Computed values

## InS, sheet
GGA-PBE results
ionization energy: 6.4 eV

## GaIn5Se6, sheet
GGA-PBEsol results
remark: doubtful
ionization energy: 6.0 eV

## Ga2TeSe, sheet, +1.5% uniaxial strain along a shortest lattice vector
HSE results
remark: doubtful
ionization energy: 6.1 eV

## ZrSe3, sheet
r²SCAN results
ionization energy: 5.5 eV

## GeTiO3, sheet
r2SCAN+rVV10 results
ionization energy: 6.1 eV

## Sb2Te3, sheet, uniaxial Δa/a0 = +0.8%, with a the shortest lattice vector
GGA-PBE results
ionization energy: 5.0 eV

## ScAsSe2Te, sheet
HSE results
remark: doubtful: the step to a band edge, which was taken from another method's bands, may not hold here
ionization energy: 6.8 eV

## Sc2Te3, sheet, uniaxial Δa/a0 = -1%, with a the shortest lattice vector
GGA-PBE results
ionization energy: 5.2 eV

## Sb2S3, sheet
BLYP+D3 results
ionization energy: 5.8 eV

## CdI2, sheet, biaxially strained in plane by +2%
LDA results
ionization energy: 6.5 eV

## SnGeSe4, sheet
SCAN results
ionization energy: 6.0 eV

## Cd2AsBr, sheet
rSCAN results
remark: doubtful
ionization energy: 4.6 eV